Simulation summary

crystal; space group; system; functional; remark; surface energy [J/m^2]
Y₄Al₂O (1 0 0); No. 139; 6.8 Å thick film; r²SCAN+rVV10; -; 1.30
CsAgCl₂ (0 0 1); No. 63; 11.1 Å thick film; DFT (LDA); doubtful: it includes the strain energy of another functional's geometry; 0.24
Zr₄NiZn₃ (1 1 0); No. 123; 11.5 Å thick film; DFT-r2SCAN; -; 1.74
Cd4HgSe5; I-4m2; (100) surface, 6.5 Å film; DFT-r2SCAN; -; 0.35
InBNP (0 1 0); No. 8; 4.5 Å thick film; DFT-r2SCAN; doubtful: the cells may differ in a second way, such as a distortion that only some of them made, so their differences needn't come from the stated change; 0.30
ordered InAs₀.₄Sb₀.₆ (1 0 0); No. 44; 9.0 Å thick film; r²SCAN+D3(BJ)-ATM+SOC; doubtful: it includes the strain energy of another functional's geometry; 0.56
PtNi₂Cu₃ (112̄0); No. 156; 7.8 Å thick film; DFT-r2SCAN; doubtful; 1.96
Ag₈In₂Sn (1 0 0); No. 12; 14.3 Å thick film; DFT-HSE06; doubtful: it includes the strain energy of another functional's geometry; 0.87
ScInCrF₆ (1 0 0); No. 5; 8.7 Å thick film; SevenNet-l3i5 (machine-learned potential); -; 0.31
TiCu₂ (1 0 0); No. 63; 7.9 Å thick film; DFT-PBEsol; -; 2.35
CsYCdBr₆ (112̄0); No. 149; 7.2 Å thick film; DFT-HSE06; -; 0.10
Au₂Sb (112̄0); No. 194; 4.2 Å thick film; rev-vdW-DF2; doubtful: it includes the strain energy of another functional's geometry; 0.69
Cs₂SnCl₂At₂ (1 0 0); No. 139; 5.6 Å thick film; PET-MAD-S 1.6 (machine-learned potential); -; 0.13
RbGdO₂ (112̄0); No. 166; 5.3 Å thick film; DFT-PBEsol; -; 1.08
Mg₆Ir₂Ag (112̄0); No. 164; 9.1 Å thick film; r²SCAN+SOC; doubtful: it includes the strain energy of another functional's geometry; 1.12
Ba8AuIn2; C2/m; (110) surface, 11.2 Å film; DFT-PBEsol; -; 0.48
MnAu2Ga; Fm-3m; (110) surface, 4.5 Å film; DFT-r2SCAN; -; 0.82
Sc3Mn2PdGe3; Amm2; (010) surface, 11.3 Å film; DFT-PBEsol; not the ground state; 2.06
TiIr₈ (1 1 0); No. 139; 23.0 Å thick film; PET-OMat-S (machine-learned potential); -; 2.59
Ag2Sn3Se8; C2/m; (110) surface, 13.0 Å film; r²SCAN+rVV10; -; 0.19
Y₂Rh₂Zn (0 1 0); No. 15; 10.6 Å thick film; HSEsol; doubtful: it includes the strain energy of another functional's geometry; 1.54
ordered GaP₀.₂As₀.₆Sb₀.₂ (0 1 0); No. 44; 6.1 Å thick film; DFT (LDA); -; 0.84
InBiTe₂ (112̄0); No. 160; 13.1 Å thick film; SevenNet-0 (machine-learned potential); -; 0.19
TiNiAg (1 1 0); No. 107; 13.4 Å thick film; DFT-r2SCAN; -; 1.72
SrNiGe₂ (1 0 0); No. 65; 6.2 Å thick film; DFT-PBEsol; -; 0.99
RbMgCrBr₆ (112̄0); No. 149; 13.3 Å thick film; optPBE-vdW; doubtful: it includes the strain energy of another functional's geometry; 0.29
Hf₄ZrRh (1 1 0); No. 123; 6.8 Å thick film; PET-OMat-S (machine-learned potential); -; 1.50
BeHgZnTe₃ (0 1 0); No. 44; 4.3 Å thick film; DFT-HSE06; -; 0.18
Pt₂Cu₁₃ (1 0 0); No. 2; 10.6 Å thick film; HISS; doubtful: it includes the strain energy of another functional's geometry; 1.56
Sr₂Ga₃ (0 0 1); No. 63; 8.6 Å thick film; DFT (LDA); doubtful: it includes the strain energy of another functional's geometry; 1.01
Nb₄Mo₃Ru₂ (0001); No. 164; 8.2 Å thick film; DFT-PBEsol; -; 3.62
Ag5Cu4; P31m; (10-10) surface, 16.5 Å film; MEAM (force field); -; 0.92